First-principles data

PBE0 predicts that cubic F6MnZr ((001) in-plane biaxial strain of +1%, no out-of-plane cell relaxation) has a lowest zone-center optical phonon frequency (negative if imaginary) of 49.79 cm⁻¹.

r²SCAN gives P2SiZn (Pna21) a lowest zone-center optical phonon frequency (negative if imaginary) of 88.21 cm⁻¹.

GGA-PBEsol predicts that Ge8InMg3 (R-3m) has a lowest zone-center optical phonon frequency (negative if imaginary) of 35.96 cm⁻¹.

GGA-PBEsol predicts that Ag2W (Immm) has a lowest zone-center optical phonon frequency (negative if imaginary) of 86.96 cm⁻¹.

rVV10 gives Si3Te4 (R-3m) a lowest zone-center optical phonon frequency (negative if imaginary) of 23.62 cm⁻¹.

PET-OMAD-S (machine-learned potential) predicts that ordered Ge0.625Si0.375 (R3m) (+2.4% strain along the [11-20] axis, no transverse cell relaxation) has a lowest zone-center optical phonon frequency (negative if imaginary) of 54.72 cm⁻¹.

rVV10 predicts that Br4C2S2 (P21/c) has a lowest zone-center optical phonon frequency (negative if imaginary) of 22.37 cm⁻¹.

r²SCAN gives Al4As3Ga2P3 (P-4m2) a lowest zone-center optical phonon frequency (negative if imaginary) of 68.33 cm⁻¹, a lattice thermal conductivity at 300 K, averaged over x, y and z of 37.75 W/(m·K), a κL (⊥ c, 300 K) of 44.96 W/(m·K), a c-axis phonon thermal conductivity κph at T = 300 K of 23.31 W/(m·K) and an isotopically pure lattice thermal conductivity κ_pure at 300 K, averaged over x, y and z of 38.31 W/(m·K).

GGA-PBEsol gives Hf3P4 (R-3m) a lowest zone-center optical phonon frequency (negative if imaginary) of 29.96 cm⁻¹.

MACE-MPA-0+D3(BJ) (machine-learned potential) predicts that CdKLiO2 (C2/m) has a lowest zone-center optical phonon frequency (negative if imaginary) of 52.99 cm⁻¹.

GGA-PBEsol gives NbRuSi (I4mm) a lowest zone-center optical phonon frequency (negative if imaginary) of 170.2 cm⁻¹, a ρab (phonon-limited, 300 K) of 37.37 μΩ·cm, a c-axis ρe-ph at 300 K of 52.86 μΩ·cm, a λep of 0.655 and a mean free path of electrons at 300 K of 3.077 nm.

r²SCAN gives Cr2NiO6Sn (R3) a lowest zone-center optical phonon frequency (negative if imaginary) of 185.6 cm⁻¹.